Within DFT (r2SCAN), the (001) orthorhombic TcNi2 surface (Immm) (non-spin-polarized) is found to have a specific surface energy of 2.60 J/m^2.